Relaxed structures from a DFT study of interstitial Li in BiSbTe3 (P2/m)

They can include metastable forms and reference structures, such as a clean host or a free molecule. Learned potentials proposed many of the starting structures, and made any amorphous part.

A periodic cell (Bi10LiSb10Te30, charge +1), relaxed in r2SCAN+rVV10 with forces of up to 0.10 eV/Å left:
51
Lattice="-7.5259 8.6777 0.0044 5.0161 4.3389 10.3884 2.5098 8.6777 -10.3928" pbc="T T T"
Sb 1.268 10.872 -8.373
Bi -2.494 13.047 -8.347
Te 0.103 8.663 -6.7
Te 0.117 13.017 -6.696
Te 3.73 10.852 -6.63
Te -3.784 15.197 -6.63
Te -1.184 6.501 -3.788
Te -1.191 10.826 -3.788
Te -1.203 15.171 -3.778
Te 2.448 8.685 -3.716
Te -5.096 13.015 -3.72
Te 2.424 13.037 -3.703
Bi -2.484 12.978 -2.071
Sb 1.284 6.485 -2.047
Bi -2.44 8.651 -2.038
Sb 1.276 10.83 -2.027
Sb -6.317 10.852 -2.016
Bi 5.01 13.038 -2.027
Sb 1.226 15.159 -2
Bi -2.492 17.304 -2.023
Te 0 0.022 -0.01
Te 0.018 4.335 -0.011
Te -3.738 6.516 0.008
Te 0.037 8.657 -0.02
Te -3.762 10.839 -0.029
Te 3.783 10.842 -0.015
Te 0.019 13.017 -0.03
Te -3.734 15.157 -0.013
Te 3.772 15.203 -0.01
Te 0.023 17.354 0.005
Sb -1.22 10.832 1.839
Bi 2.494 4.323 2.009
Sb -1.185 6.501 1.991
Bi -5.052 8.702 2.015
Bi 2.55 8.652 1.994
Sb 6.293 10.86 2.002
Bi 2.536 13.057 2.004
Sb -1.184 15.21 1.976
Te -2.427 8.659 3.622
Te -2.404 12.99 3.601
Te 1.25 6.502 3.746
Te 5.14 8.654 3.672
Te 1.259 10.84 3.694
Te 1.248 15.193 3.755
Li -1.238 10.842 5.18
Te 3.799 6.518 6.617
Te -3.724 10.846 6.679
Te -0.051 13.036 6.741
Te -0.061 8.691 6.76
Bi 2.558 8.695 8.359
Sb -1.25 10.864 8.524

A periodic cell (Bi10LiSb10Te30, charge +1), relaxed in r2SCAN+rVV10:
51
Lattice="-7.5259 8.6777 0.0044 5.0161 4.3389 10.3884 2.5098 8.6777 -10.3928" pbc="T T T"
Sb 1.247 10.898 -8.424
Bi -2.516 13.055 -8.374
Te 0.047 8.675 -6.755
Te 0.072 13.03 -6.713
Te 3.685 10.872 -6.63
Te -3.824 15.195 -6.636
Te -1.241 15.18 -3.795
Te -1.231 6.536 -3.71
Te 2.394 8.709 -3.703
Te -1.226 10.863 -3.739
Te 2.397 13.034 -3.703
Te -5.162 13.074 -3.695
Bi -2.569 13.022 -2.067
Bi 5.02 13.012 -2.069
Bi -2.494 17.341 -2.088
Sb 1.246 6.553 -1.981
Sb 1.255 10.841 -1.991
Sb -6.335 10.89 -1.975
Sb 1.214 15.18 -2.034
Bi -2.523 8.703 -1.884
Te -0.03 4.361 -0.004
Te -3.796 6.521 0
Te 3.741 6.532 -0.014
Te 0.005 8.704 0.018
Te 3.757 10.834 -0.03
Te -3.804 10.894 0.011
Te -0.055 13.032 -0.036
Te 3.742 15.213 -0.032
Te -0.019 17.373 -0.023
Bi 2.478 13.021 1.864
Sb -1.266 6.555 2.014
Bi -5.076 8.711 2.043
Bi 2.519 8.701 2.039
Sb 6.277 10.841 1.976
Sb -1.308 10.895 1.969
Sb -1.287 15.184 1.95
Bi 2.45 4.387 2.061
Te -2.45 8.697 3.682
Te 5.112 8.663 3.677
Te 1.179 10.87 3.709
Te -2.442 13.031 3.681
Te 1.183 15.207 3.684
Te 1.188 6.55 3.772
Li 2.474 13.011 5.207
Te 3.777 6.534 6.624
Te -3.737 10.859 6.599
Te -0.124 8.698 6.683
Te -0.098 13.066 6.734
Bi 2.465 8.677 8.348
Sb -1.297 10.833 8.384
Te 4.992 4.357 10.372

A periodic cell (Bi10LiSb10Te30, charge +1), relaxed in r2SCAN+rVV10 with forces of up to 0.13 eV/Å left:
51
Lattice="-7.5259 8.6777 0.0044 5.0161 4.3389 10.3884 2.5098 8.6777 -10.3928" pbc="T T T"
Te -4.981 17.336 -10.36
Sb 1.238 10.851 -8.407
Bi -2.539 13.025 -8.322
Te 0.089 8.658 -6.693
Te 3.717 10.83 -6.66
Te 0.094 12.99 -6.691
Te -3.801 15.184 -6.598
Te -1.203 6.454 -3.788
Te -1.188 10.814 -3.775
Te -1.204 15.169 -3.761
Te 2.415 8.655 -3.696
Te -5.094 12.981 -3.687
Te 2.437 13.008 -3.645
Bi -2.457 8.619 -2.072
Bi -2.468 12.97 -2.05
Sb 1.242 6.451 -2.02
Sb -6.235 10.788 -1.969
Sb 1.244 10.789 -1.97
Sb 1.226 15.183 -1.975
Bi -2.523 17.316 -2.023
Bi 5.032 12.995 -1.882
Te -0.025 4.302 -0.023
Te -3.755 6.483 0.008
Te 0.013 8.643 -0.004
Te -3.736 10.788 -0.017
Te 3.762 10.818 0.018
Te 0.001 12.989 0.005
Te -3.756 15.163 -0.013
Te 3.749 15.187 0.021
Te -0.004 17.335 0.013
Bi 2.503 4.298 1.858
Sb -1.254 6.465 1.972
Bi 2.533 8.672 2.027
Sb -1.204 10.79 1.971
Sb 6.299 10.858 2.019
Sb -1.224 15.207 1.976
Bi -4.983 8.663 2.059
Bi 2.482 13.011 2.052
Te -2.423 12.969 3.639
Te 1.218 6.475 3.712
Te -2.387 8.622 3.698
Te 5.12 8.649 3.693
Te 1.216 10.811 3.765
Te 1.2 15.171 3.774
Li 2.604 4.351 5.105
Te 3.824 6.475 6.676
Te -0.108 8.678 6.702
Te -3.699 10.83 6.679
Te -0.083 12.987 6.695
Bi 2.477 8.647 8.349
Sb -1.243 10.839 8.434

A periodic cell (Bi20LiSb20Te60, charge +1), relaxed in r2SCAN+rVV10:
101
Lattice="10.0357 4.3389 -10.3972 -2.5098 13.0166 10.3928 12.5419 4.3389 10.384" pbc="T T T"
Te 10.033 4.353 -10.37
Te 7.589 4.35 -6.682
Te 11.219 6.524 -6.613
Te 6.336 6.494 -3.771
Te 13.871 6.522 -3.781
Te 9.958 4.336 -3.717
Te 9.957 8.677 -3.689
Bi 5.019 4.325 -2.052
Sb 8.762 6.499 -2.002
Sb 16.308 6.529 -2.032
Bi 12.55 8.684 -2.033
Sb 8.741 10.813 -1.962
Te 3.755 2.162 0
Te 7.509 4.329 -0.017
Te 3.759 6.489 -0.011
Te 11.289 6.505 -0.017
Te 7.517 8.668 -0.004
Te 15.061 8.688 -0.011
Te 11.288 10.851 0.003
Te 7.519 13.011 0.024
Te 11.294 15.19 0.022
Sb 13.837 6.544 1.946
Bi 2.498 4.328 2.034
Bi 9.986 4.33 1.993
Sb 6.279 6.489 1.99
Bi 2.499 8.624 2.002
Bi 10.027 8.671 2.018
Bi 17.551 8.693 2.025
Sb 6.269 10.827 2.017
Sb 13.816 10.856 1.988
Sb 21.327 10.861 2.019
Bi 17.556 13.032 2.038
Sb 6.279 15.19 2.02
Sb 13.819 15.191 2.021
Bi 10.024 13.005 2.055
Bi 10.025 17.36 2.057
Te 5.087 4.341 3.697
Te 8.71 6.504 3.744
Te 16.239 6.519 3.741
Te 5.077 8.663 3.688
Te 12.62 8.679 3.674
Te 5.075 13.016 3.696
Te 12.62 13.019 3.703
Te 20.142 13.038 3.694
Te 12.619 17.368 3.708
Te 1.184 6.512 3.763
Te 8.707 10.834 3.767
Te 16.241 10.863 3.757
Te 8.71 15.189 3.777
Te 16.244 15.208 3.762
Te 3.83 6.513 6.638
Te 11.358 6.506 6.621
Te 3.838 10.836 6.63
Te 11.358 10.834 6.598
Te 3.82 15.165 6.614
Te 11.357 15.184 6.602
Te 18.88 15.175 6.629
Te 7.466 4.353 6.695
Te 7.454 8.677 6.686
Te 14.974 8.658 6.676
Te 7.447 13.005 6.671
Te 14.988 13.005 6.668
Te 14.991 17.356 6.683
Te -0.065 8.669 6.765
Bi 10.043 8.69 8.348
Bi 10.042 13.013 8.321
Bi 17.568 13.002 8.345
Bi 10.044 17.367 8.324
Bi 10.041 4.394 8.382
Sb 6.263 6.528 8.39
Sb 13.758 6.527 8.415
Bi 2.554 8.687 8.389
Sb 6.265 10.849 8.39
Sb 13.791 10.835 8.352
Bi 2.541 12.997 8.377
Sb 6.244 15.181 8.356
Sb 13.789 15.182 8.359
Bi 17.558 17.318 8.386
Sb -1.266 10.839 8.561
Te 8.781 6.528 10.394
Te 5.03 8.687 10.399
Te 12.541 8.678 10.384
Te 8.785 10.854 10.383
Te 5.014 13.016 10.387
Te 12.543 13.003 10.357
Te 8.772 15.183 10.357
Te 16.296 15.17 10.383
Te 12.548 17.361 10.355
Te 16.313 19.541 10.38
Sb 11.295 15.197 12.215
Sb 11.325 10.829 12.354
Bi 7.487 13.037 12.397
Sb 3.765 15.186 12.385
Bi 15.051 17.394 12.377
Te 10.096 13.008 14.017
Te 10.096 17.366 14.011
Te 6.191 15.198 14.146
Te 13.747 15.187 14.065
Li 11.285 15.185 15.578
Te 8.826 15.186 17.096
Te 12.474 17.364 17.143

A periodic cell (Bi10LiSb10Te30, charge +1), relaxed in r2SCAN+rVV10 with forces of up to 0.12 eV/Å left:
51
Lattice="-7.5259 8.6777 0.0044 5.0161 4.3389 10.3884 2.5098 8.6777 -10.3928" pbc="T T T"
Sb 1.159 10.876 -8.398
Bi -2.52 13.075 -8.289
Te 0.068 8.716 -6.667
Te 0.092 13.027 -6.658
Te -3.787 15.254 -6.597
Li 3.719 10.9 -4.267
Te -1.203 6.533 -3.724
Te -1.215 10.886 -3.73
Te -1.229 15.242 -3.724
Te 2.356 8.686 -3.604
Te -5.134 13.069 -3.649
Te 2.36 13.142 -3.636
Bi -2.471 8.706 -2.015
Sb -6.267 10.864 -1.979
Bi -2.518 13.053 -2.031
Bi 5.043 13.082 -1.989
Bi -2.498 17.392 -1.993
Sb 1.177 6.448 -1.854
Sb 1.213 10.901 -1.927
Sb 1.172 15.32 -1.868
Te -0.006 0.035 0.025
Te -0.011 4.356 0.007
Te -3.715 6.495 0.014
Te 3.776 6.581 0.006
Te 0.004 8.709 0.045
Te -3.754 10.889 0.02
Te 3.761 10.906 0.027
Te -0.023 13.071 0.04
Te 3.714 15.242 0.005
Te 0.002 17.414 0.035
Bi 2.561 4.457 1.969
Bi -4.963 8.652 1.968
Sb -1.237 10.899 2.041
Bi 2.457 13.068 2.047
Sb -1.181 6.56 2.079
Bi 2.518 8.759 2.071
Sb 6.274 10.929 2.066
Sb -1.234 15.25 2.063
Te 1.215 2.207 3.498
Te -2.407 8.694 3.715
Te 5.109 8.717 3.743
Te -2.419 13.046 3.71
Te 1.256 6.548 3.795
Te 1.223 10.898 3.802
Te 1.208 15.229 3.808
Te 3.82 6.522 6.617
Te -3.641 10.894 6.703
Te -0.066 13.057 6.741
Te -0.116 8.74 6.753
Bi 2.515 8.658 8.315
Sb -1.157 10.911 8.531

A periodic cell (Bi10LiSb10Te30, charge +1), relaxed in r2SCAN+rVV10 with forces of up to 0.11 eV/Å left:
51
Lattice="-7.5259 8.6777 0.0044 5.0161 4.3389 10.3884 2.5098 8.6777 -10.3928" pbc="T T T"
Bi -2.434 12.943 -8.461
Sb 1.267 10.859 -8.415
Te -0.026 8.667 -6.749
Te 0.108 12.995 -6.712
Te -3.73 15.097 -6.656
Li 2.547 8.66 -6.044
Te -1.201 6.501 -3.754
Te -1.197 10.855 -3.751
Te -1.208 15.187 -3.779
Te -5.144 13.022 -3.693
Te 2.413 13.021 -3.686
Te 2.403 8.692 -3.424
Bi -2.552 13.008 -2.085
Bi 5.054 12.97 -2.071
Bi -2.485 8.667 -2.047
Sb -6.298 10.803 -2.001
Sb 1.242 15.176 -2.035
Bi -2.409 17.368 -2.013
Sb 1.183 6.428 -1.905
Sb 1.189 10.924 -1.895
Te -0.023 4.306 0.014
Te -3.749 6.507 -0.012
Te 3.768 6.531 -0.001
Te -0.009 8.682 0.006
Te -3.764 10.847 -0.013
Te 3.78 10.855 -0.001
Te -0.061 13.066 -0.003
Te 3.777 15.163 -0.015
Te 0.025 17.359 0.018
Te 0 21.679 -0.004
Bi 2.567 4.429 1.925
Bi 2.376 13.009 1.933
Sb -1.211 6.514 2.003
Bi -4.976 8.678 1.983
Bi 2.486 8.711 2.035
Sb 6.276 10.827 1.956
Sb -1.259 10.857 2.005
Sb -1.237 15.247 2.045
Te 1.273 2.249 3.724
Te 1.231 6.509 3.749
Te -2.407 8.668 3.684
Te 5.094 8.689 3.707
Te -2.424 13.022 3.688
Te 1.221 15.194 3.745
Te 1.185 10.864 3.76
Te 3.806 6.489 6.604
Te -3.697 10.838 6.606
Te -0.089 8.69 6.682
Te -0.085 13.025 6.689
Bi 2.517 8.646 8.32
Sb -1.239 10.847 8.405

A periodic cell (Bi10LiSb10Te30, charge +1), relaxed in HSE06:
51
Lattice="-7.5259 8.6777 0.0044 5.0161 4.3389 10.3884 2.5098 8.6777 -10.3928" pbc="T T T"
Sb 1.272 10.878 -8.381
Bi -2.503 13.051 -8.358
Te 0.1 8.674 -6.736
Te 3.719 10.855 -6.667
Te 0.116 13.017 -6.733
Te -3.799 15.205 -6.667
Te -1.173 6.497 -3.749
Te 2.451 8.676 -3.68
Te -1.178 10.823 -3.746
Te -5.092 13.014 -3.684
Te 2.429 13.029 -3.667
Te -1.195 15.17 -3.739
Bi -2.476 12.974 -2.057
Sb 1.28 6.476 -2.041
Bi -2.434 8.649 -2.029
Sb -6.312 10.842 -2.006
Sb 1.274 10.821 -2.023
Bi 5.019 13.032 -2.016
Sb 1.22 15.152 -2
Bi -2.485 17.306 -2.013
Te 0.003 0.014 -0.008
Te 0.017 4.337 -0.011
Te -3.739 6.514 0.004
Te 0.034 8.659 -0.022
Te -3.745 10.838 -0.024
Te 3.782 10.845 -0.017
Te 0.021 13.014 -0.03
Te -3.733 15.169 -0.015
Te 3.774 15.198 -0.012
Te 0.019 17.349 0.004
Sb -1.222 10.84 1.821
Bi 2.492 4.323 1.997
Sb -1.178 6.513 1.987
Bi -5.054 8.708 2.004
Bi 2.543 8.658 1.984
Sb 6.291 10.867 1.997
Bi 2.527 13.061 1.991
Sb -1.179 15.216 1.973
Te -2.417 8.674 3.598
Te 5.135 8.659 3.637
Te -2.404 12.997 3.588
Te 1.237 6.503 3.709
Te 1.226 10.845 3.653
Te 1.234 15.196 3.716
Li -1.239 10.844 5.18
Te 3.814 6.51 6.653
Te -3.701 10.843 6.712
Te -0.068 8.697 6.781
Te -0.057 13.016 6.768
Bi 2.56 8.691 8.366
Sb -1.254 10.854 8.544

A periodic cell (Bi10LiSb10Te30, net moment 1 μB), relaxed in HSE06:
51
Lattice="-7.5259 8.6777 0.0044 5.0161 4.3389 10.3884 2.5098 8.6777 -10.3928" pbc="T T T"
Sb 1.27 10.878 -8.393
Bi -2.501 13.051 -8.361
Te 0.096 8.667 -6.751
Te 3.714 10.852 -6.678
Te 0.109 13.009 -6.745
Te -3.803 15.201 -6.676
Te -1.167 6.499 -3.739
Te 2.453 8.683 -3.667
Te -1.174 10.827 -3.739
Te -5.087 13.021 -3.668
Te 2.43 13.038 -3.655
Te -1.193 15.17 -3.73
Bi -2.476 12.977 -2.055
Sb 1.279 6.476 -2.026
Bi -2.438 8.65 -2.025
Sb -6.308 10.837 -1.997
Sb 1.273 10.82 -2.013
Bi 5.019 13.035 -2.011
Sb 1.221 15.15 -1.987
Bi -2.484 17.308 -2.007
Te 0.004 0.014 -0.006
Te 0.019 4.337 -0.012
Te -3.737 6.518 0.003
Te 0.034 8.66 -0.021
Te -3.751 10.835 -0.024
Te 3.782 10.844 -0.016
Te 0.021 13.015 -0.031
Te -3.733 15.166 -0.013
Te 3.772 15.2 -0.014
Te 0.019 17.351 0.005
Sb -1.219 10.845 1.816
Bi 2.493 4.319 1.993
Sb -1.182 6.516 1.977
Bi -5.051 8.703 2.001
Bi 2.544 8.655 1.98
Sb 6.292 10.869 1.984
Bi 2.524 13.059 1.982
Sb -1.18 15.219 1.96
Te -2.422 8.663 3.591
Te 5.133 8.651 3.624
Te 1.23 10.848 3.649
Te -2.404 12.982 3.573
Te 1.236 6.504 3.699
Te 1.233 15.198 3.706
Li -1.237 10.844 5.181
Te 3.817 6.51 6.665
Te -3.702 10.842 6.718
Te -0.067 8.707 6.794
Te -0.052 13.026 6.775
Bi 2.559 8.695 8.37
Sb -1.254 10.848 8.55

A periodic cell (Bi10LiSb10Te30, charge +1), relaxed in DD-RSH-CAM:
51
Lattice="-7.5259 8.6777 0.0044 5.0161 4.3389 10.3884 2.5098 8.6777 -10.3928" pbc="T T T"
Sb 1.273 10.875 -8.377
Bi -2.501 13.05 -8.348
Te 0.101 8.67 -6.709
Te 0.116 13.017 -6.707
Te 3.724 10.854 -6.634
Te -3.793 15.203 -6.635
Te -1.178 6.498 -3.782
Te -1.184 10.824 -3.78
Te -1.2 15.171 -3.772
Te 2.449 8.679 -3.706
Te -5.093 13.014 -3.71
Te 2.427 13.034 -3.693
Bi -2.478 12.975 -2.067
Sb 1.278 6.479 -2.044
Bi -2.437 8.65 -2.037
Sb -6.314 10.845 -2.009
Sb 1.271 10.824 -2.026
Bi 5.017 13.034 -2.025
Sb 1.218 15.155 -2.001
Bi -2.486 17.306 -2.022
Te 0.001 0.015 -0.008
Te 0.017 4.337 -0.012
Te -3.737 6.513 0.004
Te 0.036 8.658 -0.022
Te -3.748 10.839 -0.025
Te 3.782 10.844 -0.017
Te 0.02 13.013 -0.03
Te -3.733 15.166 -0.015
Te 3.773 15.202 -0.011
Te 0.02 17.351 0.004
Sb -1.221 10.837 1.828
Bi 2.493 4.323 2.006
Sb -1.177 6.509 1.99
Bi -5.052 8.707 2.013
Bi 2.545 8.656 1.992
Sb 6.294 10.863 2
Bi 2.528 13.06 2
Sb -1.177 15.214 1.974
Te -2.419 8.668 3.622
Te -2.403 12.997 3.612
Te 1.243 6.504 3.742
Te 5.137 8.656 3.664
Te 1.237 10.844 3.686
Te 1.238 15.195 3.749
Li -1.238 10.843 5.181
Te 3.808 6.511 6.621
Te -3.711 10.843 6.68
Te -0.056 13.022 6.743
Te -0.067 8.696 6.757
Bi 2.56 8.691 8.356
Sb -1.255 10.857 8.536

A periodic cell (Bi10LiSb10Te30, net moment 1 μB), relaxed in DD-RSH-CAM:
51
Lattice="-7.5259 8.6777 0.0044 5.0161 4.3389 10.3884 2.5098 8.6777 -10.3928" pbc="T T T"
Sb 1.271 10.875 -8.389
Bi -2.5 13.05 -8.351
Te 0.098 8.663 -6.724
Te 0.11 13.009 -6.719
Te 3.72 10.852 -6.644
Te -3.796 15.201 -6.643
Te -1.173 6.499 -3.772
Te -1.181 10.827 -3.773
Te -1.199 15.17 -3.764
Te 2.451 8.686 -3.694
Te -5.09 13.021 -3.694
Te 2.428 13.042 -3.681
Bi -2.478 12.978 -2.066
Sb 1.277 6.479 -2.03
Bi -2.44 8.651 -2.034
Sb -6.309 10.841 -1.999
Sb 1.271 10.823 -2.017
Bi 5.018 13.036 -2.021
Sb 1.219 15.153 -1.989
Bi -2.485 17.308 -2.016
Te 0.002 0.015 -0.006
Te 0.018 4.337 -0.012
Te -3.735 6.516 0.003
Te 0.036 8.659 -0.021
Te -3.753 10.836 -0.025
Te 3.782 10.844 -0.016
Te 0.021 13.014 -0.031
Te -3.732 15.164 -0.013
Te 3.771 15.204 -0.013
Te 0.019 17.352 0.005
Sb -1.218 10.841 1.823
Bi 2.493 4.319 2.003
Sb -1.18 6.512 1.979
Bi -5.049 8.702 2.01
Bi 2.545 8.653 1.989
Sb 6.294 10.865 1.988
Bi 2.525 13.058 1.992
Sb -1.178 15.216 1.962
Te -2.423 8.658 3.616
Te -2.404 12.984 3.597
Te 1.243 6.505 3.732
Te 5.135 8.648 3.651
Te 1.24 10.847 3.682
Te 1.238 15.197 3.739
Li -1.237 10.843 5.181
Te 3.811 6.511 6.632
Te -3.712 10.842 6.685
Te -0.067 8.706 6.77
Te -0.051 13.032 6.751
Bi 2.559 8.695 8.361
Sb -1.255 10.852 8.542
